r²SCAN-L gives Hf3ZrC2S2 (P-3m1, #164) (remark: doubtful: it includes the strain energy of another functional's geometry) a formation energy of -1.48 eV/atom. r2SCAN meta-GGA predicts that BaAgPS4 (I-4, #82) (remark: doubtful: it relaxed to a cell whose proportions differ from the given one's by over 8%) has a calculated band gap of 2.70 eV. DFT (PBEsol) gives M'-fergusonite erbium tantalate (in the ScTaO4 lattice) a magnetic moment of 0.50 μB/atom. r2SCAN meta-GGA predicts that ordered Sn0.2Ge0.8Se (Immm, #71) has a volume of 23.2 Å³/atom. mBEEF gives MoAlO2 (R-3m) (at 12 GPa) a density of states within about 0.2 eV of the Fermi level of 0.234 states/eV per atom and a mean Fermi velocity of 7.035 10⁵ m/s. MACE-MPA-0 (machine-learned potential) predicts that La4GePTe2 (Imma) (Imma order with 62% unlike pairs) has a volume of 31.6 Å³/atom. DFT-LDA predicts that ordered ZnGa0.5Al0.5 (C2/m, #12) (+2.4% isotropic strain within the (001) plane) (remark: doubtful: the k-mesh, or the interpolation on it, may be too coarse) has a density of states within about 0.2 eV of the Fermi level of 0.318 states/eV per atom and a mean Fermi velocity of 13.09 10⁵ m/s. HSE06 hybrid DFT predicts that lead polonide (F-43m, #216) has a calculated band gap of 0.56 eV. DFT (PBEsol) gives YNiSn2 (Cmcm, #63) (in the YNiGe2 lattice) a calculated band gap of 0.00 eV. HISS predicts that stannous fluoride (P4/nmm, #129) has a calculated band gap of 4.39 eV. HISS predicts that C5H4N2O2 (P21/m, #11) has a calculated smallest direct gap of 5.098 eV. HSE06 hybrid DFT gives Hg2SiTe4 (I-42m, #121) a calculated smallest direct gap of 1.401 eV.